Q: What does HSE give for an O atom (bonded to 2 Si at 1.63 Å with an angle of 135°; 4.3 Å into the amorphous SiO2 from the interface) in a stack of (110)Si/SiO2 structure (model no. 2) (remark: one small model of the interface)?
A: The ground-state IAO charge of O is -0.91 e.